DFT results

Formula	Space group	System	Method	Largest host-atom relaxation distance [Å]
Si$_3$CGe$_2$	Cm	neutral Si vacancy defect (Vac$_{\mathrm{Si}}$) (next to 2 C), 30-atom host supercell	PBEsol	0.576